DFT results

| Compound | Symmetry | Case | Method | Remark | Result |
|---|---|---|---|---|---|
| TiAgGa | P63/mmc | +1.5% biaxial strain in (0001), no Poisson relaxation | DFT-PBEsol | doubtful | energy difference ΔE with respect to the unstrained lattice 6.537 meV per atom |
| Ti6AuIn | Pm-3 | at 1.5 gigapascals | r2SCAN+SOC | doubtful: the average over energy may be far from the value at the Fermi level itself, and can even change the other way | D(E) averaged from about 0.2 eV below to about 0.2 eV above EF 0.935 states/eV per atom |
| Ni3CdAl2 | P4/mmm | - | DFT-HSE06 | doubtful: it includes the strain energy of another functional's geometry | E_f -0.5 eV/atom |
| CsTiI3 | P63/mmc | - | PBEsol+SOC | - | D(E) averaged from about 0.2 eV below to about 0.2 eV above EF 0.740 states/eV per atom; largest local spin magnetic moment μ_spin 1.047 μ_B; maximum magnitude of the site-projected orbital moment 0.009 μ_B |